Crystal, System, Functional, Remark, Quadrupole coupling C_Q of ¹⁷O [MHz], Field-gradient asymmetry η
amorphous phase of InGaZnO4 (3 K/ps quench), "O atom (bonded to 2 Ga and 2 Zn; 2.98 Å from the defect) at interstitial H (charge -1; as H on metal; nearest metals Zn at 1.6 Å, Zn at 1.8 Å, Ga at 3.0 Å, Zn at 3.4 Å and Zn at 3.4 Å)", r²SCAN, such values missed their lab check; a learned potential made the glass; usually not the lowest form at this charge; includes a lasting rearrangement of the glass, 3.33, 0.39